Computed values

P21/c monoclinic phase of Hf0.5Zr0.5O2 with Zn dopants on 3.12% of cation sites and W co-dopants on 3.12%, relaxed lattice parameters and positions (zero stress), one Hf15Zr15ZnWO64 SQS, no configurational averaging by r²SCAN+rVV10 (remark: not checked against measurements) → energy relative to the polar Pca21 phase -35.1 meV per formula unit